O1 Te2 Y2 (C2/m) by r2SCAN+rVV10 -> computed min. direct gap (incl. SOC) 0.56 eV